Formula	Space group	Functional	Width of hyperbolic range [eV]	Mean interband ε2 from 800 to 2500 nm
orthorhombic Ta-Pd compound Ta2Pd	Fmmm	DFT-r2SCAN	0.00	39
Nb5Ag	Cmmm	DFT-r2SCAN	0.00	62
orthorhombic Ba-Ni-Pd-In compound Ba2NiPdIn4	Amm2	DFT-r2SCAN	0.00	33
orthorhombic Y-Ir-Al compound YIrAl	Pnma	DFT-r2SCAN	0.00	38